Nb (100) [Im$\bar{3}$m]/GeSe (100) [Pnma]
functional: r2SCAN+rVV10
remark: this method failed a lab check: work of separation
interface separation energy: 3.43 J/m²

SrCaGe (001) [Pnma]/GaP (100) [F$\bar{4}$3m] heterointerface
functional: r2SCAN+rVV10 with HSE06 band edges
band offset VBM(SrCaGe) − VBM(GaP): 0.80 eV
band offset CBM(SrCaGe) − CBM(GaP): -0.55 eV

P21/c Ba2TiO4(10-1) on P21/m ZrSe3(001)
functional: r2SCAN+rVV10 with HSE06 band edges
band offset VBM(Ba$_{2}$TiO$_{4}$) − VBM(ZrSe$_{3}$): -0.59 eV
band offset CBM(Ba$_{2}$TiO$_{4}$) − CBM(ZrSe$_{3}$): 4.23 eV

TiPtSn (110) [F$\bar{4}$3m]/Cu$_{3}$NbS$_{4}$ (110) [P$\bar{4}$3m]
functional: r2SCAN+rVV10
interface separation energy: 1.58 J/m²
minimum distance across the interface d$_{min}$: 2.26 Å
interface dipole barrier: -1.45 eV

interface between TiIr and α-Ga$_{2}$O$_{3}$ (11$\bar{2}$0)
functional: r2SCAN with HSE06 band edges
remark: this method failed its lab check
E$_{c}$ − E$_{F}$ at the interface: 0.64 eV
E$_{F}$ − E$_{v}$ at the interface: 3.98 eV

interface between NbRh$_{3}$ and InAlP$_{2}$ (001)
functional: r2SCAN with HSE06 band edges
remark: this method failed its lab check
E$_{c}$ − E$_{F}$ at the interface: 0.84 eV
E$_{F}$ − E$_{v}$ at the interface: 1.39 eV

LaAlO$_{3}$ (110) [Pm$\bar{3}$m]/Cs$_{2}$GeF$_{6}$ (110) [Fm$\bar{3}$m]
functional: r2SCAN+rVV10
interface separation energy: 0.46 J/m²
minimum distance across the interface d$_{min}$: 1.98 Å
interface dipole barrier: 1.79 eV

Nb3Au on 3C-SiC(110)
functional: r²SCAN
interface energy: 1.63 J/m²

F-43m GaP(111)B on Fd-3m C(111)
functional: r2SCAN+rVV10 with HSE06 band edges
band offset VBM(GaP) − VBM(C): 0.46 eV
band offset CBM(GaP) − CBM(C): -2.63 eV

interface between YIr and In$_{2}$AsP (001)
functional: r2SCAN with HSE06 band edges
remark: this method failed its lab check
E$_{c}$ − E$_{F}$ at the interface: -0.43 eV
E$_{F}$ − E$_{v}$ at the interface: 1.18 eV

PtCoO$_{2}$ (0001) [R$\bar{3}$m]/Er$_{2}$O$_{2}$Se (0001) [P$\bar{3}$m1]
functional: r2SCAN+rVV10
remark: this method failed a lab check: work of separation
interface separation energy: 2.68 J/m²

AlInP$_{2}$ (112) [P$\bar{4}$m2] [zincblende (110)]/MgGeAs$_{2}$ (110) [I$\bar{4}$2d] heterointerface
functional: r2SCAN+rVV10 with HSE06 band edges
remark: not checked against measurements
band offset VBM(AlInP$_{2}$) − VBM(MgGeAs$_{2}$): -0.35 eV
band offset CBM(AlInP$_{2}$) − CBM(MgGeAs$_{2}$): 0.33 eV

InGaSb$_{2}$ (001) [P$\bar{4}$m2] [zincblende (100)]/BaTiO$_{3}$ (100) [P4mm]
functional: r2SCAN+rVV10
interface separation energy: 0.71 J/m²
minimum distance across the interface d$_{min}$: 2.24 Å
interface dipole barrier: 0.28 eV

Fddd SrN6(001) on Ima2 Ba2In2O5(100)
functional: r2SCAN+rVV10 with HSE06 band edges
band offset VBM(SrN$_{6}$) − VBM(Ba$_{2}$In$_{2}$O$_{5}$): -1.20 eV
band offset CBM(SrN$_{6}$) − CBM(Ba$_{2}$In$_{2}$O$_{5}$): 1.54 eV

a-SiO$_{0.8}$N$_{0.8}$ on a 4H-SiC substrate
functional: r²SCAN
remark: a learned potential made the glass
insulator density: 2.489 g/cm^3
optical dielectric constant of the insulator: 2.884

a-Ga$_{0.8}$Mg$_{0.2}$O$_{1.02}$N$_{0.25}$ on a 4H-SiC substrate
functional: r²SCAN
remark: a learned potential made the glass
insulator density: 4.755 g/cm^3
optical dielectric constant of the insulator: 3.741

Ca on 6H-SiC(0001)
functional: r²SCAN
interface energy: 0.94 J/m²

BaF$_{2}$ (111) [Fm$\bar{3}$m]/Mo$_{2}$N (100) [I4$_{1}$/amd]
functional: r2SCAN+rVV10
remark: this method missed its lab check
out-of-plane high-frequency dielectric constant of the film: 2.30

Li (110) [Im$\bar{3}$m]/YZn (110) [Pm$\bar{3}$m]
functional: r2SCAN+rVV10
interface separation energy: 1.50 J/m²
minimum distance across the interface d$_{min}$: 2.78 Å
Φ(Li) − Φ(YZn): -0.51 eV

Pbcn Mo2C(010) on P63/mmc MnAs(10-11)
functional: r2SCAN+rVV10
interface separation energy: 3.40 J/m²
minimum distance across the interface d$_{min}$: 1.92 Å
Φ(Mo$_{2}$C) − Φ(MnAs): 0.76 eV

Fm-3m HfN(100) on I-43d Bi4Si3O12(100)
functional: r2SCAN+rVV10
minimum distance across the interface d$_{min}$: 1.95 Å
interface dipole barrier: -1.59 eV

Na$_{2}$HgO$_{2}$ (110) [I4/mmm]/InP (110) [F$\bar{4}$3m] heterointerface
functional: r2SCAN+rVV10 with HSE06 band edges
band offset VBM(Na$_{2}$HgO$_{2}$) − VBM(InP): -2.40 eV
band offset CBM(Na$_{2}$HgO$_{2}$) − CBM(InP): -0.99 eV

La0.5Bi0.5Sc0.25Y0.75O3/LaGa0.5Y0.5O3 on LaGa0.5Y0.5O3(001)
functional: a dielectric-dependent hybrid + SOC
band offset VBM(La$_{0.5}$Bi$_{0.5}$Sc$_{0.25}$Y$_{0.75}$O$_{3}$) − VBM(LaGa$_{0.5}$Y$_{0.5}$O$_{3}$): 0.377 eV
calculated bandgap of La$_{0.5}$Bi$_{0.5}$Sc$_{0.25}$Y$_{0.75}$O$_{3}$: 4.091 eV
calculated bandgap of LaGa$_{0.5}$Y$_{0.5}$O$_{3}$: 6.672 eV

Si$_{2}$CN$_{4}$ (100) [Aea2]/Fe (110) [Im$\bar{3}$m]
functional: r2SCAN+rVV10
remark: this method missed its lab check
film's out-of-plane static permittivity: 5.12

vertical HfS$_{3}$/GeS heterostructure of monolayers
functional: r2SCAN+rVV10 with HSE06 band edges
remark: this method failed a lab check: barrier for holes
band offset VBM(GeS) − VBM(HfS$_{3}$): 1.062 eV

TaV2 on 3C-SiC(001)
functional: r2SCAN with HSE06 band edges
remark: this method failed its lab check
E$_{c}$ − E$_{F}$ at the interface: 0.27 eV
E$_{F}$ − E$_{v}$ at the interface: 1.95 eV

InBO$_{3}$ (10$\bar{1}$4) [R$\bar{3}$c]/Ca$_{2}$Ge (001) [Pnma] heterointerface
functional: r2SCAN+rVV10 with HSE06 band edges
band offset VBM(InBO$_{3}$) − VBM(Ca$_{2}$Ge): -4.51 eV
band offset CBM(InBO$_{3}$) − CBM(Ca$_{2}$Ge): -0.45 eV

Mg-terminated KMgF$_{3}$ (001)/CuAu (101) interface
functional: r2SCAN+rVV10 with HSE06 band edges
E$_{c}$ − E$_{F}$ at the interface: 4.84 eV

NiGe (011)/NiAl (110) interface
functional: r2SCAN+rVV10
work of interfacial separation per unit area: 2.32 J/m²
W$_{adh}$ (upper limit 2 × metal surface energy): 2.32 J/m²
contact angle: 81 deg
metal–substrate distance: 1.72 Å

interface between Ta$_{2}$Si and β-Ga$_{2}$O$_{3}$ (001)
functional: r2SCAN with HSE06 band edges
remark: this method failed its lab check
E$_{c}$ − E$_{F}$ at the interface: 0.11 eV
E$_{F}$ − E$_{v}$ at the interface: 4.08 eV

Ir (111) [Fm$\bar{3}$m]/C (0001) [P6$_{3}$/mmc]
functional: r2SCAN+rVV10
interface separation energy: 0.56 J/m²
minimum distance across the interface d$_{min}$: 3.41 Å
Φ(Ir) − Φ(C): 1.27 eV

Ta$_{2}$C (01$\bar{1}$1)/Co (0001) interface
functional: r2SCAN+rVV10
metal–substrate distance: 2.06 Å